Computed values

Formula & Space group & observed & Method & Result \\
\hline
tetragonal LaRh2Si2 & I4/mmm, tetragonal & - & r2SCAN+rVV10 & theoretical density 7.63 g/cc; signed distance to the hull of all other phases (positive above) -62 meV/atom; cohesive energy per atom 6.23 eV atom⁻¹; DOS at the Fermi level 0.51 per eV per atom \\
MnBrCl & C2/m & - & r2SCAN+rVV10 & theoretical density 3.83 g/cc; signed distance to the hull of all other phases (positive above) 3 meV/atom; cohesive energy per atom 3.53 eV atom⁻¹ \\
Gd3Y2Pt2Sb & I-42m & - & DFT (r2SCAN) & theoretical density 9.24 g/cc; signed distance to the hull of all other phases (positive above) 17 meV/atom; cohesive energy per atom 5.33 eV atom⁻¹; DOS at the Fermi level 0.84 per eV per atom \\
PON & P-4 & - & DFT (r2SCAN) & theoretical density 2.70 g/cc; signed distance to the hull of all other phases (positive above) 106 meV/atom; cohesive energy per atom 4.85 eV atom⁻¹ \\
orthorhombic BaIBr & Pnma, orthorhombic & BaIBr (Pnma): density 5.2 g/cm³ (single crystal, Eu-doped) & r2SCAN+rVV10 & theoretical density 5.16 g/cc; signed distance to the hull of all other phases (positive above) -46 meV/atom; cohesive energy per atom 4.09 eV atom⁻¹ \\
delafossite CuTaN2 & R-3m & - & r2SCAN+rVV10 & theoretical density 9.21 g/cc; signed distance to the hull of all other phases (positive above) 145 meV/atom; cohesive energy per atom 6.25 eV atom⁻¹ \\
tetragonal Pd4Se & P-42_1c, tetragonal & density 10.74 g/cm³ (pycnometry) & DFT (r2SCAN) & theoretical density 10.60 g/cc; signed distance to the hull of all other phases (positive above) -8 meV/atom; cohesive energy per atom 3.96 eV atom⁻¹; DOS at the Fermi level 0.45 per eV per atom \\
NdNiRuP2 & P4/nmm & - & DFT (r2SCAN) & theoretical density 7.81 g/cc; signed distance to the hull of all other phases (positive above) -7 meV/atom; DOS at the Fermi level 0.51 per eV per atom \\